Simulation summary

We ran PET-OMAD-S (machine-learned potential) on a neutral native Zn interstitial (Znᵢ) in monoclinic ZnCdMgO₃ [Cm, monoclinic] (36-atom supercell, referenced to the pure elements) and found that its formation energy is 2.6 eV.

We ran PBE+D3(BJ) on chalcopyrite copper gallium diselenide(110) surface (4.0 Å thick layer) and found that its ionization potential is 5.5 eV.

When Ta5In3 [Im-3m] is calculated with PET-OMAD-S (machine-learned potential), the elastic constant C11 is 116.3 GPa, the elastic constant C12 is 184.8 GPa, the elastic constant C44 is 100.7 GPa and the highest zone-centre vibration of the computed cell is 209.7 cm⁻¹.

We ran PBE on a vanadium-on-Ti substitution in cubic strontium titanate [Pm-3m, cubic] (site fraction 1/8) (remark: doubtful) and found that its net spin moment of the cell is 0.333 μB and its largest spin moment on one atom is 0.288 μB.

When cubic iron(001) surface [Fm-3m, cubic] (20.5 Å thick layer) is calculated with PBEsol (remark: doubtful), the surface energy is 3.8 J/m2. Experimentally, Fe (Im-3m) has a mean surface energy of 1.95 J/m² (in ultra high vacuum or helium).

We ran PBE on orthorhombic Ga₅P₄Sb(100) surface [Imm2, orthorhombic] (6.0 Å thick layer) and found that its mean distance to the nearest neighbour is 2.398 Å, its distance between the film's outermost nuclei is 4.922 Å and its shortest distance between two atoms is 2.348 Å.

We ran rev-vdW-DF2 on a (111) surface slab of Al₂Pd (t ≈ 14 Å, outermost Al atoms replaced with Ge) and found that its work function is 4.8 eV.

We ran LDA on trigonal Al₂Nb₃Ti₃C₄ [P3m1, trigonal] and found that its density of states within about 0.4 eV of the Fermi level is 0.326 states/eV per atom.